Computed values

Ni3AlO6 (space group R3); DFT (r2SCAN) (remark: the magnetic order is undecided); maximum local magnetic moment 1.18 Bohr magnetons; saturation magnetic polarisation Js 0.39 T; magnitude of the spin polarisation P at the Fermi energy 100 %; magnetic energy difference ΔE = E_other − EFM (lowest-energy other order) 1 meV per magnetic atom
CoFe₃N₄ (space group #215); DFT (r2SCAN); maximum local magnetic moment 2.99 Bohr magnetons; saturation magnetic polarisation Js 0.17 T; magnitude of the spin polarisation P at the Fermi energy 34 %; magnetic energy difference ΔE = E_other − EFM (lowest-energy other order) -103 meV per magnetic atom